Computed values

hydroxylated wz-ZnO(0001) (5.6 μ-OH nm⁻²), C atom (in C2H5S; bonded to 3 H and C) of the adsorbed product of the step OH* + EtSH → SEt* + H2O, adsorbed at a surface density of 0.92 × 10¹⁴ per cm² / HSE06 ΔSCF on r2SCAN+rVV10 geometries (remark: not checked against measurements; the slab has an unscreened polarization field; the product may have lower forms) / ΔEB(C 1s) relative to C bonded to 3 H and C in C2H5SH(g): -2.05 eV
orthorhombic Y-Al compound Y₂Al [Pnma], crystal structure from r2SCAN, cell edges b, a, c in order of increasing length / r2SCAN + Boltzmann transport with a constant mean free path (remark: not checked against measurements) / [ρ(B) − ρ(0)]/ρ(0) (orbital, B ⊥ J, mean of three axes, Bλ = 100 T nm): 1.7 % / [ρ(B) − ρ(0)]/ρ(0) (orbital, B ⊥ J, mean of three axes, Bλ = 1000 T nm): 43 % / three-axis-averaged longitudinal orbital magnetoresistance at Bλ = 100 T·nm: 0.62 % / three-axis-averaged longitudinal orbital magnetoresistance at Bλ = 1000 T·nm: 9.2 %
a Si dangling bond (backed by three O) near the interface of SiO2 on Si0.75Ge0.25(001) strained to Si, 3.6 Å into the amorphous SiO2 from interface 2, total charge 0, reaction: Si• + H2 → Si-H + H / HSE (remark: one path at one site in one model; this method missed its lab check) / initial-state energy relative to the isolated neutral dangling bond and gas-phase H₂: 0.01 eV / energy of the transition state with respect to the neutral dangling bond plus free H₂: 0.48 eV / ΔE(∞), reactants and products each at infinite separation: 0.30 eV
α-GeTe, Ru incorporated on the Ge sublattice (RuGe) / DD-RSH-CAM (remark: spin-orbit coupling matters here, and is left out; less sure for a partly filled d or f shell; a charge may not be stable; this method missed its lab check) / transition level (0/-3) above Ev: 0.35 eV / transition level (0/-3) below Ec: 0.20 eV
H interstitial in amorphous In-Ga-Zn-O (In:Ga:Zn = 2:1:3), Δμ = 0 relative to ½H₂, EF = CBM, sample 2 with 162 atoms / HSE06 (relaxed in HSE06) (remark: a learned potential made the glass; the activation energy is too high, to judge by measurements) / E_f + Em (lowest formation energy, long-range migration barrier), q = +1: -0.03 eV
gas-phase dissociative ionization e⁻ + GaMe2(OSiMe3) → GaMe2 + OSiMe3⁺ (rearranged) + 2 e⁻ / r2SCAN-D4//ωB97X-D3(BJ) (remark: not checked against measurements) / minimum energy thermochemically required for the reaction at 0 K: 10.78 eV
zinc-blende BN, As incorporated on the B sublattice (AsB), defect charge q = 0, n_def = 1 × 10^20 cm^-3, T = 300 K, RTA solution / HSE06 (partly with r2SCAN force constants) + T-matrix and Boltzmann transport (remark: the same calculation in r2SCAN missed its lab check; from a small supercell, whose images affect the defect strongly) / frequency below which phonons carry 50% of the heat: 5.3 THz / phonon mean free path Λ corresponding to a normalized cumulative thermal conductivity of 50%: 270 nm
β-SiC, As interstitial (Asᵢ), q = +5, without phonon-carrier scattering / PBEsol (partly with r2SCAN force constants) + T-matrix and Boltzmann transport (remark: the same calculation in r2SCAN missed its lab check on dopants that give free carriers; the defect's scattering is probably a little low; may not be converged in the phonon mesh) / threshold defect concentration (10% decrease in lattice thermal conductivity κ_lat, 300 K): 1.6e+18 per cm³ / threshold defect concentration (50% decrease in lattice thermal conductivity κ_lat, 300 K): 2.8e+19 per cm³
amorphous InGaZnO₄ cooled from the melt at 270 K/ps, O atom (bonded to 3 In and 1 Zn; 2.98 Å from the defect) at interstitial H (charge +1; as a hydroxyl; nearest metals In at 2.7 Å, Zn at 2.8 Å, In at 2.8 Å, In at 3.1 Å and In at 3.1 Å) / r²SCAN (remark: not checked against measurements; a learned potential made the glass; includes a lasting rearrangement of the glass; without the cell's charged background, about 0.2 eV higher per unit of positive charge; with the core hole its sign may differ) / initial-state O 1s core-level shift (CLS) from the mean O binding energy in the defect-free film: 0.83 eV / initial-state ΔBE(O 1s) vs. the same atom without the defect: 0.18 eV
La-substituted wurtzite GaN (8.33% cation-site substitution), (0001) film, biaxial strain ε = -1%, one quasi-random cation arrangement in a Ga₄₄La₄N₄₈ cell / r²SCAN (remark: not checked against measurements) / unit-cell parameter a: 3.224 Å / lattice parameter c: 5.292 Å
W–Tl pair (neutral atoms, isolated), lowest electronic state found, relative to the separated-atom limit / scalar-relativistic LDA (remark: not checked against measurements) / interatomic potential at 1 Å: 334.6 eV / interatomic potential at 1.1 Å: 212.1 eV
Si, C–Al defect pair (Cᵢ–Al_Si), charge 0, spin 1/2, about C2v symmetry, nucleus: C with 2 Si at 1.82 Å and 1 Al at 1.88 Å, part of the defect and with the most spin / PBEsol on HSE06 geometries / isotropic ¹³C hyperfine coupling constant: 31.3 MHz / anisotropic ¹³C HFC A_aniso (A∥ = A_iso + 2A_aniso): 33.0 MHz / integrated spin magnetization in the atom's Voronoi volume: 0.391 electrons